First-principles data

initially unpassivated silicon (111), 2×2 adatom model with rest atoms, after adsorbing 11.7 fluorine atoms per nm² (surface area of 1.53 nm² per cell) was studied in HSE06//r2SCAN+rVV10 (remark: a rebuilt layer, which a real surface needn't reach; r2SCAN+rVV10 missed its lab check on level shifts), where its valence band maximum of the slab's upper half relative to vacuum equals -7.07 eV and its LUMO level of the upper half of the slab relative to vacuum equals -5.44 eV.

Within r²SCAN, the O interstitial adjacent to B replacing Si in zinc-blende SiGe (an ordered alloy, charge -1, C1 but nearly Cs symmetry, local vibrational mode: the highest of 6, mainly a stretch of Si-O) (remark: the structure may be metastable in r2SCAN) is found to have a KE(defect O)/KE(mode) of 0.77, a fraction of the mode's kinetic energy on a Si atom 1.60 Å from the defect's O atom of 0.22 and a tilt of the defect O atom's oscillation direction away from ⟨111⟩ of 3 degrees.

Within rev-vdW-DF2, splitting of chemisorbed CH<sub>3</sub>C(CH)O into adsorbed CH<sub>3</sub>CCH and an oxygen adatom on Al-terminated NiAl(100) (remark: the surface itself rearranges) is found to have a stretched C-O bond length in the TS geometry (bond breaking) of 1.85 Å, a ν<sub>imag</sub> of the transition state (magnitude, slab frozen) of 282 cm-1, a Bader charge on the adsorbate in the transition state (net) of -3.03 e and a zero-point energy contribution to the forward activation barrier of -0.07 eV.

The reaction O-H* + InMe3 → O-InMe2* + CH4 (first ligand exchange) on α-quartz SiO2(0001) with 9.7 geminal silanols per nm² (1.44 nm² cell) was studied in ωB97M-V//r2SCAN+rVV10 with a CCSD(T) cluster correction (remark: not checked against measurements), where its reactant adsorption energy (negative if bound) equals -0.72 eV, its energy of reaction between isolated reactants and isolated products equals -2.01 eV, its product-complex energy relative to the separated reactants (products adsorbed, not yet desorbed) equals -2.17 eV and its desorption energy of the volatile product equals 0.17 eV.

Within GGA-PBEsol, the band of the symmetric C-H stretch of CH3 bonded to Al (one mode per cell) at the reacting site after the step AlMe2* → AlMe* + Me* (earlier: AlMe3 monomer dissociates at its bond to Me) on clean amorphous InGaZnO<sub>4</sub> surface (in-plane cell area of 1.2 nm²) (remark: not checked against measurements; one small patch, and a learned potential made the glass; the product may have lower forms; rough, from few k-points) is found to have an IR band intensity per simulation cell (sum over both field directions parallel to the surface) of 2.2 km/mol.

Within r2SCAN+rVV10, the removal of one surface atom as GeI2(g) on I-adsorbed Ge(100) (θ = 12.5 I/nm², clean starting surface: p(2×2), buckled dimers) (surface area of 1.28 nm² per cell) (remark: not checked against measurements; a lower structure may exist; a rebuilt layer, which a real surface needn't reach; an upper bound) is found to have an energy cost of removal at the easiest site found, with any ligands abstracted from the surface of 1.18 eV.

An F atom (in C4F6; bonded to C, and to Ti of the surface; F-C 1.38 Å, F-surface Ti 2.46 Å) of reacted hexafluorobutadiene (rearranged) on clean anatase TiO<sub>2</sub>(101) (adsorbed at an areal density of 0.86/nm²) was studied in HSE06 ΔSCF on r2SCAN+rVV10 geometries (remark: its lab check passed, but had no case like this; other products may be lower), where its binding energy E<sub>b</sub> of the fluorine 1s level with respect to the vacuum level of the surface without adsorbates (calibrated to one measured line) equals 693.50 eV.

Within harmonic transition-state theory on r2SCAN+rVV10//rev-vdW-DF2, the reaction IrCl(CO)3* → IrCl(CO)2* + CO* on Si-terminated IrSi(011) (axes b < a < c) precovered with 10.2 H per nm² (in-plane cell area 1.57 nm²) (remark: the same calculation in rev-vdW-DF2 missed its lab check on clean surfaces' barriers; the layer rearranges into a higher form than its reference, and a lower one may exist; may be too fast, as any rise to the separated fragments isn't counted) is found to have a log10 of the forward rate coefficient in s⁻¹ at 200 °C of 12.5, a log10 of the forward rate coefficient in s⁻¹ at 300 °C of 12.5, a log10 of the forward rate coefficient in s⁻¹ at 400 °C of 12.5 and a log10 of the reactive sticking probability at 300 °C, assuming no blocking by the layer of 0.0.

Within HSE06 on r2SCAN geometries, interstitial He at the core of the basal 90° Shockley partial dislocation with Si core atoms in silicon carbide [P6<sub>3</sub>mc] (4H polytype, Burgers vector 1/3⟨1-100⟩, line along ⟨11-20⟩, glide plane (0001), core structure: glide set, with the single-period reconstruction, one defect per 12.3 Å of line) (remark: the same calculation in r2SCAN missed its lab check in Si; the clean core has a lower form, which was corrected for) is found to have a binding energy to the dislocation in charge state 0 (positive = attractive) of 0.59 eV.

the gas-phase silylation MoHCp(CO)3 + Si2H6 → Mo(SiH3)Cp(CO)3 + SiH4 was studied in PBE0-D3(BJ)//ωB97X-D3(BJ) (remark: not checked against measurements), where its ΔH<sub>rxn</sub> at 298 K equals -39.5 kJ mol⁻¹.

Within HISS, Ti replacing Hf in hafnium silicate [I4<sub>1</sub>/amd] (total magnetic moment 1 μB for q = +1 and 0 μB for q = 0) (remark: such values missed their lab check) is found to have an accepting-mode phonon energy ħΩ for charge state +1, along the +1/0 configuration coordinate of 33 meV, a lattice relaxation energy in charge state 0, starting from the relaxed structure of charge state +1 of 1.73 eV, a HR factor, q = 0, starting at the q = +1 geometry of 44, an accepting-mode phonon energy ħΩ for charge state 0, along the +1/0 configuration coordinate of 35 meV and a spectral width of the emission at T = 0 K (e⁻ capture, initial q = +1) of 0.62 eV.

the reaction AlCl3* → AlCl2* + Cl* on Al-terminated θ-CuAl2(001) precovered with 3.8 (Cp) per nm² (in-plane cell area 1.83 nm²) was studied in optB88-vdW//rev-vdW-DF2 (remark: the same calculation in rev-vdW-DF2 missed its lab check on clean surfaces' barriers; the surface itself rearranges; the layer rearranges into a higher form than its reference, and a lower one may exist; the search may have missed a lower arrangement of the layer; any barrier to entering the layer is left out; only an estimate, as no saddle converged), where its transition-state energy relative to the gas-phase reactant equals 0.08 eV.

an additional C atom in a-W<sub>64</sub>B<sub>20</sub>N<sub>16</sub> (in one cell, at the highest saddle of the easiest endless path, with nearby atoms W 1.95, W 1.97, W 2.04, W 2.48 Å away) was studied in r²SCAN (remark: a learned potential made the glass), where its lowest (imaginary) vibrational frequency of C in the frozen host, of three modes equals 179 cm-1, its middle of the three C normal-mode frequencies in a rigid host equals 549 cm-1 and its ω<sub>max</sub> of the three C vibrational modes in the frozen-host approximation equals 875 cm-1.

Within LAK on r2SCAN geometries, Si<sub>3</sub>Ge (P-4m2) doped with thallium to 3.8×10²⁰ cm⁻³ (3.12% of the germanium sites) (ordered alloy, periodically repeated neutral dopants, lattice constants fixed at the undoped r2SCAN values, no SOC) (remark: not checked against measurements) is found to have an E<sub>v</sub>(doped) − E<sub>v</sub>(undoped) for the lowest sublevel of the split edge of -0.330 eV, a spectral weight in the lowest-energy level arising from valence band edge splitting of 26 %, a valence band edge shift due to doping (second split component from the bottom) of 0.186 eV and a spectral weight carried by the second-lowest component of the split valence band maximum of 73 %.

Within RPBE//rev-vdW-DF2, Al–N(CH<sub>3</sub>)<sub>2</sub> bond cleavage in Al(N(CH<sub>3</sub>)<sub>2</sub>)(EtCp)*, giving Al(EtCp)* and N(CH<sub>3</sub>)<sub>2</sub>*, on Al/Ru-terminated RuAl(110) (remark: this method puts whole depositions too far uphill; an adsorbate's ring lies on the surface, and has nearly left its metal) is found to have a reaction energy at infinite separation of the adsorbed species of -0.18 eV.

the product complex of the gas-phase ligand exchange Sn(N(CH3)2)4 + BH3 → SnH(N(CH3)2)3 + BH2N(CH3)2 (singlet) was studied in PBE0-D3(BJ)//ωB97X-D3(BJ) (remark: not checked against measurements), where its enthalpy change from the free reactants at 298 K equals -248.1 kJ mol⁻¹.